PET-OMat-S (machine-learned potential) predicts that Sn2PdLu (P4/nmm, no. 129) has an elastic constant C44 of 26.44 GPa, a Poisson's ratio (Hill average) of 0.325, a longitudinal speed of sound in a polycrystal of 3.264 km/s, a transverse speed of sound in a polycrystal of 1.662 km/s and an elastic Debye temperature of 196.2 K.
rVV10 gives C2H4N4 (P2_1/c, no. 14) (at 1.5 GPa) a mean electron mass of 1.29 m_e.